HSE06 gives Sc2HfZr3Zn6 [I4mm] an average volume per atom of 18.5 Å3/atom.

SevenNet-l3i5 (machine-learned potential) predicts that Au8Sb [I4/mmm] has an average volume per atom of 18.9 Å3/atom.